## Ca<sub>15</sub>Ge<sub>8</sub>SiO<sub>32</sub> (space group P1, triclinic)
r2SCAN results
E<sub>hull</sub> (compound itself excluded from the hull): 34 meV/atom

## Pb8Bi9Te9 (space group Imm2), (121) surface
r2SCAN+rVV10 results
remark: perhaps lowered by a distortion
E<sub>surf</sub>: 0.37 J/m^2

## PtNiGeSi (space group Pmn2<sub>1</sub>, orthorhombic), slab: large
r2SCAN results
remark: −0.59 eV and −0.61 eV on other faces
r²SCAN adsorption energy of H<sub>2</sub>O: -0.35 eV

## W<sub>4</sub>In<sub>3</sub>Se<sub>11</sub> (space group P-3, trigonal)
vdW-DF3-opt2 results
enthalpy of formation: -0.51 eV per atom

## Sr3La2Co4FeO15 (space group R3m), neutral O vacancy
r2SCAN results
M<sub>tot</sub>(with vacancy) − M<sub>tot</sub>(pristine): 0.10 Bohr magnetons

## α-BaZrP<sub>2</sub>O<sub>8</sub>
r2SCAN results
magnetization M: 0.00 μ_B/atom

## Pt<sub>7</sub>RhZr<sub>2</sub> (space group Cmmm, orthorhombic), (010) facet
RPBE results
ΔE_H (RPBE): -0.34 eV
RPBE adsorption energy of OH: 0.63 eV
RPBE adsorption energy of H relative to that of OH: -0.97 eV

## Hf<sub>3</sub>N<sub>4</sub> (space group I-43d, cubic)
HSE06 results
theoretical E<sub>g</sub>^dir: 2.99 eV
calculated density: 9.11 g cm⁻³
lab value: Hf3N4 (cubic (c-Hf3N4), I-43d): density 13.06 g/cm³; Hf3N4 (cubic Th3P4 type, I-43d): band gap 1.8 eV (nearly direct; spectroscopy combined with theory, soft X-ray spectroscopy)